Computed values

| compound | space group | theory | result |
|---|---|---|---|
| C3H8Cl5N2NaO2Os | P-1 | r2SCAN+rVV10 | average Bader charge of Na 0.89 e; average Bader charge of Os 1.59 e; average Bader charge of C 0.31 e; average Bader charge of O -1.24 e; average Bader charge of N -0.81 e; average Bader charge of H 0.42 e |
| BaHo₂PdO₅ | P4/mbm | r2SCAN | average Bader charge of Ba 1.53 e; average Bader charge of Ho 2.16 e; average Bader charge of Pd 0.74 e; average Bader charge of O -1.32 e |
| cubic perovskite caesium cadmium fluoride | Pm3̄m | r2SCAN | average Bader charge of Cs 0.92 e; average Bader charge of Cd 1.50 e; average Bader charge of F -0.80 e |
| CsHg₅Br₁₁ | C2/m | r2SCAN+rVV10 | average Bader charge of Cs 0.85 e; average Bader charge of Hg 0.71 e; average Bader charge of Br -0.40 e |
| In₂I₂Br | P1 | r2SCAN+rVV10 | average Bader charge of In 0.82 e; average Bader charge of I -0.52 e; average Bader charge of Br -0.59 e |
| Ti₃MnRu₂Al₃ | P6̄2m | r2SCAN | average Bader charge of Ti 1.21 e; average Bader charge of Mn -2.11 e; average Bader charge of Ru -2.40 e; average Bader charge of Al 1.09 e |
| LiNiGaF₆ | P4₂nm | r2SCAN+U | average Bader charge of Li 0.92 e; average Bader charge of Ni 1.52 e; average Bader charge of Ga 2.21 e; average Bader charge of F -0.77 e |
| Ca2Au7Ge2 | C2/m | r2SCAN | average Bader charge of Ca 1.47 e; average Bader charge of Au -0.50 e; average Bader charge of Ge 0.29 e |
| Pd₈InGa₂ | C2/m | r2SCAN | average Bader charge of Pd -0.27 e; average Bader charge of In 0.79 e; average Bader charge of Ga 0.70 e |
| HoHSe | P6̄m2 | r2SCAN | average Bader charge of Ho 1.85 e; average Bader charge of H -0.62 e; average Bader charge of Se -1.23 e |
| Hf₆CuTe₂ | P6̄2m | r2SCAN | average Bader charge of Hf 0.88 e; average Bader charge of Cu -1.78 e; average Bader charge of Te -1.74 e |
| Sc₄GeN₂S | P6̄m2 | r2SCAN | average Bader charge of Sc 1.68 e; average Bader charge of Ge -1.29 e; average Bader charge of N -2.00 e; average Bader charge of S -1.42 e |